crystal, symmetry, case, method, result
NpSi3, P4/mmm, -, MS1, average DOS within approximately ±0.4 eV of the Fermi level 1.097 states/eV per atom; maximum site-projected spin moment 2.375 Bohr magnetons
hexagonal MnCo6P4, P-6m2, -, HSE, average DOS within approximately ±0.4 eV of the Fermi level 0.228 states/eV per atom; spin polarisation near the Fermi level 40.19 %; maximum site-projected spin moment 4.250 Bohr magnetons
Co2NiCuAl4, P4/mmm, "neutral Ni-on-Cu antisite, 32-atom cell", r²SCAN, average DOS within approximately ±0.4 eV of the Fermi level 0.326 states/eV per atom; spin polarisation near the Fermi level -5.50 %; total spin moment per cell 7.748 Bohr magnetons; maximum site-projected spin moment 0.972 Bohr magnetons
tetragonal Co4PdPt4Ni4, I4/m, -, r²SCAN, average DOS within approximately ±0.4 eV of the Fermi level 0.835 states/eV per atom; spin polarisation near the Fermi level -65.18 %; maximum site-projected spin moment 2.075 Bohr magnetons